| crystal | case | method | remark | orientationally averaged static electronic polarizability [Å^3] |
|---|---|---|---|---|
| gaseous ReO(OH) | name: hydroxooxorhenium | ωB97M-V without VV10//ωB97X-D3(BJ) | not checked against measurements | 7.98 |
| gaseous Ga(Me-amd) | name: (N,N'-dimethylacetamidinato)gallium | ωB97M-V without VV10//ωB97X-D3(BJ) | not checked against measurements | 15.6 |
| gaseous TeMe | name: methyltellurium | ωB97M-V without VV10//ωB97X-D3(BJ) | not checked against measurements | 8.17 |
| gaseous CF3OO | name: trifluoromethylperoxyl radical | ωB97M-V without VV10//ωB97X-D3(BJ) | not checked against measurements | 4.05 |